Simulation summary

crystal & case & theory & remark & result \\
\hline
amorphous InGaZnO4 & Ga atom (bonded to 5 O; to 4 O without the defect; 2.96 Å from the defect) at interstitial H (charge +1; as a hydroxyl; nearest metals Zn at 2.5 Å, In at 2.6 Å, Ga at 3.0 Å, In at 3.0 Å and In at 3.2 Å) & HSE06 on r2SCAN geometries & such values missed their lab check; a learned potential made the glass; includes a lasting rearrangement of the glass & ⁷¹Ga C_Q 30.4 MHz \\
non-crystalline In–Ga–Zn oxide with [In]:[Ga]:[Zn] = 3:1:1 & Ga atom (bonded to 4 O; 3.50 Å from the defect) at an O vacancy holding one H (charge +1; as H on metal; the missing O was bonded to 3 In and 1 Ga; nearest metals Ga at 2.0 Å, In at 2.3 Å, In at 2.4 Å, In at 2.5 Å and In at 2.9 Å) & HSE06 on r2SCAN geometries & such values missed their lab check; a learned potential made the glass & ⁷¹Ga C_Q 34.3 MHz \\
non-crystalline In–Ga–Zn oxide with [In]:[Ga]:[Zn] = 1:3:2 & Ga atom (bonded to 5 O at 1.83 to 2.08 Å), melt-quench model no. 3, without defects & DFT (r2SCAN) & such values missed their lab check; a learned potential made the glass & ⁷¹Ga C_Q -24.6 MHz; electric field gradient asymmetry parameter 0.15 \\
amorphous In-Ga-O with In:Ga = 1:2 & Ga atom (bonded to 4 O; 3.19 Å from the defect) at interstitial H (charge -1; as H on metal; nearest metals In at 1.8 Å, Ga at 1.9 Å, Ga at 3.2 Å, In at 3.3 Å and Ga at 3.7 Å) & DFT (r2SCAN) & such values missed their lab check; a learned potential made the glass; usually not the lowest form at this charge & ⁷¹Ga C_Q 15.3 MHz; electric field gradient asymmetry parameter 0.84 \\
amorphous Ga2O3 & Ga atom (bonded to 4 O; to 5 O without the defect; 2.30 Å from the defect) at an O vacancy holding one H (charge +1; as H on metal; the missing O was bonded to 4 Ga; nearest metals Ga at 1.8 Å, Ga at 2.1 Å, Ga at 2.2 Å, Ga at 2.3 Å and Ga at 3.4 Å) & LAK on r2SCAN geometries & such values missed their lab check; a learned potential made the glass & ⁷¹Ga C_Q -17.0 MHz \\
amorphous In-Ga-Zn oxide (In:Ga:Zn = 3:2:1) & Ga atom (bonded to 4 O; 3.72 Å from the defect) at an O vacancy (charge 0; the missing O was bonded to 2 In and 1 Ga; nearest metals In at 1.7 Å, In at 1.8 Å, Ga at 2.4 Å, In at 3.0 Å and Ga at 3.4 Å) & HSE06 on r2SCAN geometries & such values missed their lab check; a learned potential made the glass; the sign means little, as η is near 1 & ⁷¹Ga C_Q -12.7 MHz \\
amorphous Ga-Zn oxide (Ga:Zn = 1:5) & Ga atom (bonded to 5 O at 1.87 to 2.08 Å), defect-free, quenched sample 1 & r2SCAN with semicore states & such values missed their lab check; a learned potential made the glass & ⁷¹Ga C_Q 9.8 MHz \\
non-crystalline In–Ga–Zn oxide with [In]:[Ga]:[Zn] = 2:1:2 & Ga atom (bonded to 4 O; 3.60 Å from the defect) at an O vacancy holding one H (charge +1; as H on metal; the missing O was bonded to 1 In, 1 Ga and 1 Zn; nearest metals Ga at 1.6 Å, Zn at 2.0 Å, In at 2.4 Å, Zn at 3.5 Å and Zn at 3.7 Å) & DFT (r2SCAN) & such values missed their lab check; a learned potential made the glass & ⁷¹Ga C_Q -7.2 MHz; electric field gradient asymmetry parameter 0.73 \\
amorphous In-Ga-Zn oxide (In:Ga:Zn = 2:2:1) & Ga atom (bonded to 4 O at 1.83 to 1.86 Å) (the highest in coupling of 3 such), defect-free, quenched sample 8 & DFT (r2SCAN) & such values missed their lab check; a learned potential made the glass & ⁷¹Ga C_Q 11.6 MHz; electric field gradient asymmetry parameter 0.82 \\